Calculated properties

DFT-PBE run on SiO2 (silicon dioxide) (I-4), (110) slab, slab thickness = 12.5 Å finished: calculated band gap = 3.71 eV [measured: bulk SiO2 (amorphous): band gap = 8.9 eV (approximate)]
DFT (LDA) run on Zn2SeTe (P3m1) finished: formation enthalpy = -0.49 eV/atom
revPBE run on TaC (F-43m), (110) surface, 5.1 Å film finished: D(E) averaged from about 0.2 eV below to about 0.2 eV above EF = 0.259 states/eV per atom
DFT-PBEsol run on CoNi2S4 (I41/amd), neutral C at an interstitial site, 28-atom supercell finished: D(E) averaged from about 0.4 eV below to about 0.4 eV above EF = 0.562 states/eV per atom
DFT-PBE run on TaRu3 (Pm-3m), (111) surface, 8.9 Å film finished: work function φ = 4.72 eV
PBE+rVV10L run on MgZr2O5 (001) surface (Cmcm), slab thickness = 10.4 Å finished: electron affinity = 1.68 eV
DFT-HSE06 run on BiSb (R3m), (11-20) surface, 8.9 Å film finished: electron affinity = 4.20 eV
DFT-PBEsol run on GeSi5 (P-3m1), Bi atom occupying a Ge lattice site, 1 in every 8 substituted (remark: doubtful) finished: net magnetic moment of the simulation cell (spin only) = 0.320 Bohr magnetons, maximum site-projected spin moment = 0.007 Bohr magnetons